formula	system	functional	remark	result
the reaction chain-C6* → 2 CCC* on Al-terminated Al3Ti(110)	chain-C6: a chain of bare carbon atoms	RPBE//rev-vdW-DF2	the surface itself rearranges	forward barrier Ea,fwd, referenced to the adsorbed reactant 0.34 eV
the reaction CH3NC* → CH2NC* + H* on Al/Ir-terminated IrAl(110)	-	optB88-vdW//rev-vdW-DF2	the same calculation in rev-vdW-DF2 missed its lab check	forward barrier Ea,fwd, referenced to the adsorbed reactant 1.22 eV
reaction Mo((CH3)3CNH2)N* → MoN* + (CH3)3CNH2* on Mo/N-terminated β-Mo2N(001)	-	RPBE//rev-vdW-DF2	the saddle has no imaginary mode on a rigid slab; an earlier saddle may be higher; the saddle is mainly another motion than the bond's breaking	forward barrier Ea,fwd, referenced to the adsorbed reactant 0.98 eV
surface reaction Al(CH3CH(CH2)CH3)F2(ads) → AlF2(ads) + CH3CH(CH2)CH3(ads) on NiAl(110), Al/Ni-terminated	-	RPBE//rev-vdW-DF2	-	forward barrier Ea,fwd, referenced to the adsorbed reactant 0.95 eV; transition-state level on the energy profile, with the gas-phase reactant as zero 0.07 eV
reaction Cu(iPr-amd)* → Cu* + iPr-amd* on Al-terminated θ-CuAl2(001) precovered with 6.6 CH3 per nm²	1.83 nm² cell, iPr-amd: N,N'-diisopropylacetamidinate	RPBE//rev-vdW-DF2	the surface itself rearranges; the layer rearranges into a higher form than its reference, and a lower one may exist	forward barrier Ea,fwd, referenced to the adsorbed reactant 1.29 eV; transition-state level on the energy profile, with the gas-phase reactant as zero 0.94 eV; change in transition-state energy from the clean surface, with both energies relative to the gas 3.04 eV
the reaction CH3CNCH2* → CH2CNCH2* + H* on Al/Rh-terminated RhAl(110)	-	RPBE//rev-vdW-DF2	-	forward barrier Ea,fwd, referenced to the adsorbed reactant 0.74 eV
dissociation of adsorbed COOH into adsorbed CO2 and H on O-precovered Mo(110) (10.7 O atoms per nm²)	in-plane cell area 1.12 nm²	r²SCAN+rVV10//rev-vdW-DF2	the same calculation in rev-vdW-DF2 missed its lab check on clean surfaces' barriers; the layer has a lower arrangement that the search missed; the barrier may be far too high, as the path may not begin at the reactant's lowest pose; the layer rearranges into a higher form than its reference, and a lower one may exist	forward barrier Ea,fwd, referenced to the adsorbed reactant 1.82 eV; change in transition-state energy from the clean surface, with both energies relative to the gas 1.13 eV
reaction cyclo[CCCHCHCH]* → CHCHCHCC* on Ni/Si-terminated NiSi(111)	-	rev-vdW-DF2	this method missed its lab check; the surface itself rearranges	forward barrier Ea,fwd, referenced to the adsorbed reactant 2.16 eV